DFT results

Crystal; Symmetry; System; experiment; Method; Remark; Result
SnGe3S8; I-42m; -; -; r2SCAN+D3(BJ)-ATM; -; "highest zone-centre vibration of the computed cell 447.7 cm⁻¹; energy of mixing from GeS2 and SnS2 in the P42/nmc structure 5.949 meV/atom"
Y3Pd4; R-3, no. 148; neutral Pd vacancy (site 1 of 3), 28-atom supercell; -; DFT-PBEsol; -; density of states within about 0.4 eV of the Fermi level 0.569 states/eV per atom
TiW3Ge8; Pm, no. 6; -; -; DFT-PBEsol; -; formation energy -0.1 eV per atom
Cd2Al4Se7S; R3m, no. 160; -; -; PET-MAD-S 1.6 (machine-learned potential); -; bulk modulus 74 GPa
CrMo5Si2; P-4m2; -; -; DFT-r2SCAN; doubtful: it includes the strain energy of another functional's geometry; formation energy -0.3 eV per atom
InAl2N3; P3m1; (11-20) surface, 8.1 Å film; -; DFT-PBE; -; ionization energy 5.1 eV
Hg4TeSe3; P-43m, no. 215; -; -; r2SCAN+D3(BJ)-ATM; -; theoretical band gap 0.0 eV
GeBi2Te4; R-3m, no. 166; 2D sheet, 2-layer stack; -; rev-vdW-DF2; -; "mean distance to the nearest neighbour 3.041 Å; height between the outermost atoms 24.88 Å; mean spacing of the layers 13.85 Å"
(10-10) wurtzite CdTe surface; P63mc, no. 186; t_film = 16.2 Å; CdTe (F-43m): electron affinity 4.28 eV (p-type); DFT-PBE; -; electron affinity 4.2 eV
Ca2Al7GaO14; P1; -; -; DFT-PBE; -; theoretical band gap 3.8 eV
Ga2BP3; Pm, no. 6; -; -; PBE0@PBE; -; "theoretical widest gap near the Fermi level 2.154 eV; theoretical gap between filled and empty levels 2.154 eV"
(010) Ga2AlN3 surface; Immm, no. 71; t_film = 6.2 Å; -; DFT (LDA); -; electron affinity 4.5 eV